Computed values

[HSE] O_i near the a-HfO2/a-InGaZn4O7 interface, 0.1 Å into the amorphous HfO2 from interface 2, bonded to 1 O at charge +2, bonded to 2 Hf + 1 In at charge -2 (remark: one site in one model): net spin moment (charge state 0) = 0.00 μB, length of the O atom's shortest bond, to O (charge state 0) = 1.451 Å, intrinsic atomic orbital (IAO) charge of the O atom (charge state 0) = -0.44 e
[HSE06+D3(BJ)] extra oxygen atom in an interstitial position near the boundary between HfO2 (amorphous) and MoS2 (monolayer), 0.1 Å into the monolayer MoS2 from interface 2, bonded to 3 Hf at charge +2, bonded to 3 Hf at charge -2 (remark: one site in one model; the defect moves or rebonds away from this site): net spin moment (charge state 0) = 0.00 μB, length of the O atom's shortest bond, to Hf (charge state 0) = 2.090 Å, intrinsic atomic orbital (IAO) charge of the O atom (charge state 0) = -0.79 e
[HSE] interstitial H near the interface of SiO2 on 4H-SiC(1-100), 5.6 Å into the amorphous SiO2 from interface 2, bonded to 1 O at charge +1, bonded to 1 O at charge -1 (remark: one site in one model; its rebonding leaves an atom further out short of a bond; involves a charge that breaks a bond of the interface's own; the H stays a proton, with its electrons on the stack's own atoms; its depth differs with its charge): net spin moment (charge state -1) = 0.00 μB, length of the H atom's shortest bond, to O (charge state -1) = 0.969 Å, intrinsic atomic orbital (IAO) charge of the H atom (charge state -1) = 0.39 e
[HSE] near-interface C_O with added H in a-SiO2/a-InGaZnO4 (model 2), 3.4 Å into the amorphous InGaZnO4 from interface 2 (remark: one site in one model): net spin moment (charge state +3) = 0.00 μB
[HSE] near-interfacial V_O defect with one Cl atom added, a-HfO2 on a-SiO2, 2.7 Å into the amorphous HfO2 from interface 1 (remark: one site in one model): net spin moment (charge state -3) = 0.00 μB, length of the Cl atom's shortest bond, to Hf (charge state -3) = 2.538 Å, intrinsic atomic orbital (IAO) charge of the Cl atom (charge state -3) = -0.24 e
[HSE06+D3(BJ)] an O dangling bond (backed by two Hf) with added H near the interface of amorphous HfO2 on monolayer WS2, 1.4 Å into the amorphous HfO2 from interface 2 (remark: one site in one model): net spin moment (charge state 0) = 0.00 μB
[HSE] near-interface O interstitial at Al2SiO5 on GaN(0001), 1.3 Å into the GaN from interface 2, the N face, (000-1), of GaN against Al2SiO5, bonded to 4 Ga at charge +2, bonded to 3 Ga at charge -2 (remark: one site in one model; the defect moves or rebonds away from this site; its depth differs with its charge): net spin moment (charge state +2) = 2 μB, length of the O atom's shortest bond, to Ga (charge state +2) = 2.019 Å, intrinsic atomic orbital (IAO) charge of the O atom (charge state +2) = -0.70 e, largest Hirshfeld spin of one atom, on N (charge state +2) = 0.95 μB
[HSE] an adatom of W on free-standing monolayer WS2 (2H) under 4% biaxial tension (remark: the same atoms are lower as another defect; such sites, shapes and spins missed their lab check): net spin moment (charge +1) = 1 μB, net spin moment (charge 0) = 0.0 μB, net spin moment (charge -1) = 1 μB
[HSE] titanium substituting for gallium near the interface of amorphous Al2O3 on amorphous InGa3Zn2O8, 0.4 Å into the amorphous InGa3Zn2O8 from interface 1, at a site bonded to 4 O (remark: one site in one model): net spin moment (charge state 0) = 1 μB, length of the Ti atom's shortest bond, to O (charge state 0) = 1.869 Å, intrinsic atomic orbital (IAO) charge of the Ti atom (charge state 0) = 1.41 e, largest Hirshfeld spin of one atom, on Ti (charge state 0) = 0.88 μB
[HSE] interstitial Si near the interface of HfO2/SiO2 on Si(001), 1.7 Å into the amorphous SiO2 from interface 2, the first interface of SiO2 with HfO2, bonded to 2 O at charge +2, bonded to 3 O + 1 Si at charge 0 (remark: one site in one model; the defect moves or rebonds away from this site): net spin moment (charge state 0) = 0.00 μB, length of the Si atom's shortest bond, to O (charge state 0) = 1.609 Å, intrinsic atomic orbital (IAO) charge of the Si atom (charge state 0) = 1.28 e
[HSE] Si vacancy near the interface of nitrided SiO2 on Si(110), 8.4 Å into the Si from interface 1, at a site bonded to 4 Si (remark: one site in one model): net spin moment (charge state +1) = 1 μB, shortest distance across the vacancy, Si-Si (charge state +1) = 3.08 Å, largest Hirshfeld spin of one atom, on Si (charge state +1) = 0.43 μB
[HSE] Si dangling bond (backed by three O) with added F near the interface of SiO2 on Si0.5Ge0.5(001) strained to Si, 3.2 Å into the amorphous SiO2 from interface 2 (remark: one site in one model): net spin moment (charge state 0) = 0.00 μB, length of the F atom's shortest bond, to Si (charge state 0) = 1.575 Å, intrinsic atomic orbital (IAO) charge of the F atom (charge state 0) = -0.55 e
[HSE] near-interface O interstitial at SiO2 on GaN(1-100), 5.4 Å into the GaN from interface 1, bonded to 4 Ga at charge +2, bonded to 1 Ga + 1 N at charge 0 (remark: one site in one model; the defect moves or rebonds away from this site): net spin moment (charge state +2) = 2 μB, length of the O atom's shortest bond, to Ga (charge state +2) = 1.956 Å, intrinsic atomic orbital (IAO) charge of the O atom (charge state +2) = -0.70 e, largest Hirshfeld spin of one atom, on N (charge state +2) = 0.76 μB
[HSE] Zr on Al's site near the interface of amorphous ZrO2 on amorphous Al2O3, 0.8 Å into the amorphous Al2O3 from interface 1, at a site bonded to 5 O (remark: one site in one model): net spin moment (charge state 0) = 1 μB, length of the Zr atom's shortest bond, to O (charge state 0) = 1.959 Å, intrinsic atomic orbital (IAO) charge of the Zr atom (charge state 0) = 1.42 e, largest Hirshfeld spin of one atom, on Zr (charge state 0) = 0.46 μB
[HSE] an O vacancy with added OH near the interface of SiO2 on Si0.75Ge0.25(001) strained to Si, 0.3 Å into the Si0.75Ge0.25 from interface 1 (remark: one site in one model): net spin moment (charge state -1) = 0.00 μB
[HSE] missing O atom near the interface of amorphous La2O3 with amorphous SiO2, 0.5 Å into the amorphous La2O3 from interface 1, at a site bonded to 2 La + 1 Si (remark: one site in one model): net spin moment (charge state 0) = 0.00 μB, shortest distance across the vacancy, Si-La (charge state 0) = 3.33 Å
[HSE] substitutional carbon (C_O) with additional hydrogen near the a-HfO2/a-InGaZnO4 heterointerface, 3.1 Å into the amorphous InGaZnO4 from interface 1 (remark: one site in one model; the passivant doesn't stay bonded at the defect; its depth differs with its charge): net spin moment (charge state +5) = 0.00 μB
[HSE] adsorbed Li atom (Li_ad) on free-standing monolayer 1T-HfS2 (remark: a carrier spreads over the cell; such sites, shapes and spins missed their lab check): net spin moment (charge 0) = 1 μB, distance from the Li atom to its nearest neighbour, S (charge 0) = 2.39 Å, height of the Li atom above the sheet's outer atomic plane (charge 0) = 1.20 Å, Bader charge of the Li atom (charge 0) = 0.90 e
[HSE06+D3(BJ)] a W vacancy near the interface of amorphous HfO2 on monolayer WSe2, 3.2 Å into the monolayer WSe2 from interface 1, at a site bonded to 6 Se (remark: one site in one model; the carrier is trapped on other atoms nearby; the defect moves or rebonds away from this site): net spin moment (charge state +1) = 1 μB, shortest distance across the vacancy, Se-Se (charge state +1) = 2.98 Å, largest Hirshfeld spin of one atom, on W (charge state +1) = 0.38 μB
[HSE] H_i in the interfacial region of Al2O3 on Ge(001), 7.0 Å into the Ge from interface 2, the lower (001) face of Ge against Al2O3, bonded to 2 Ge at charge +1, bonded to 1 Ge at charge -1 (remark: one site in one model): net spin moment (charge state -1) = 0.00 μB, length of the H atom's shortest bond, to Ge (charge state -1) = 1.649 Å, intrinsic atomic orbital (IAO) charge of the H atom (charge state -1) = -0.17 e
[HSE] Si4O5N2/Si(001) interface, Si dangling bond (backed by three Si, a model of the Pb1 centre) with Al in place of the Si near the interface, 1.1 Å into the Si from interface 2 (remark: one site in one model): net spin moment (charge state +2) = 0.00 μB, length of the Al atom's shortest bond, to O (charge state +2) = 1.862 Å, intrinsic atomic orbital (IAO) charge of the Al atom (charge state +2) = 0.65 e
[HSE] O_i near the a-HfO2/a-In2O3 interface, 1.1 Å into the amorphous In2O3 from interface 2, bonded to 2 In + 1 O at charge +2, bonded to 1 Hf + 3 In at charge -2 (remark: one site in one model; the defect moves or rebonds away from this site): net spin moment (charge state -1) = 1 μB, length of the O atom's shortest bond, to In (charge state -1) = 2.080 Å, intrinsic atomic orbital (IAO) charge of the O atom (charge state -1) = -0.80 e, largest Hirshfeld spin of one atom, on O (charge state -1) = 0.49 μB
[HSE] Ge3≡Ge• dangling bond near the GeO2/Ge(111) interface, 0.8 Å into the Ge from interface 2 (remark: one site in one model): net spin moment (charge state 0) = 1 μB, length of the Ge atom's shortest bond, to Ge (charge state 0) = 2.440 Å, intrinsic atomic orbital (IAO) charge of the Ge atom (charge state 0) = 0.10 e, largest Hirshfeld spin of one atom, on Ge (charge state 0) = 0.53 μB
[HSE] missing Si atom close to the Si2N2O/Si(001) heterointerface, 0.9 Å into the Si from interface 1, at a site bonded to 2 N + 2 Si (remark: one site in one model; its rebonding leaves an atom further out short of a bond): net spin moment (charge state -2) = 0.00 μB, shortest distance across the vacancy, N-Si (charge state -2) = 1.78 Å
[RPBE-D3(0) on r2SCAN+rVV10 geometries] one nitrogen atom on free-standing monolayer hexagonal BN with a 21.8° tilt boundary made of pentagons and heptagons, with B–B bonds, the relaxed defect's two sides differ, and one is called the upper, at the transition state for passing through (remark: bonds of the sheet break open; changing places with one of the sheet's atoms may be far easier): net spin moment = 1 μB
[HSE06-D3(BJ) on r2SCAN+rVV10 geometries] one Cl atom on free-standing monolayer 1H-WS2 with one S vacancy in the upper face, where it lands from below: net spin moment = 1 μB, computed gap between the filled and empty levels at Γ (in a periodic sheet of 80 atoms) = 1.46 eV
[HSE] interstitial H near the interface of Al2O3 on cation-terminated In0.5Ga0.5As(001), 4.3 Å into the In0.5Ga0.5As from interface 1, the upper cation-terminated (001) face of In0.5Ga0.5As against Al2O3, bonded to 1 As at charge +1, bonded to 1 Ga at charge -1 (remark: one site in one model; its depth differs with its charge): net spin moment (charge state +1) = 0.00 μB, length of the H atom's shortest bond, to As (charge state +1) = 1.537 Å, intrinsic atomic orbital (IAO) charge of the H atom (charge state +1) = -0.03 e
[HSE] O vacancy decorated with 2 H atoms in the interfacial region of orthorhombic Hf0.5Zr0.5O2(100) on amorphous SiO2, 5.7 Å into the amorphous SiO2 from interface 1 (remark: one site in one model): net spin moment (charge state +2) = 0.00 μB
[r2SCAN+rVV10] one Br atom on free-standing graphene with a four-atom hole (one C and its three neighbours), at the transition state for passing through (remark: bonds of the sheet break open): net spin moment = 0.00 μB
[HSE] Pt replacing one Si atom near the interface of the Si3N4/Si(001) stack after H addition, 3.9 Å into the Si from interface 1 (remark: one site in one model): net spin moment (charge state +1) = 0.00 μB
[HSE06+D3(BJ)] O vacancy with 2 N in place of 2 O beside it near the interface of amorphous Al2O3 on monolayer MoS2, 1.5 Å into the amorphous Al2O3 from interface 1 (remark: one site in one model): net spin moment (charge state 0) = 0.00 μB
[HSE] nitrogen substituting for oxygen near the interface of amorphous Al2O3 on amorphous InGaZnO4, 2.6 Å into the amorphous Al2O3 from interface 2, at a site bonded to 2 Al (remark: one site in one model): net spin moment (charge state -1) = 0.00 μB, length of the N atom's shortest bond, to Al (charge state -1) = 1.784 Å, intrinsic atomic orbital (IAO) charge of the N atom (charge state -1) = -1.16 e